Task: estimate the DFT-r2SCAN result for Y5Ga3Ge (Cm).
Answer: density of states within about 0.4 eV of the Fermi level 0.653 states/eV per atom and energy of mixing from Y5Ga4 and Y5Ge4 in the C2/m structure -7.734 meV/atom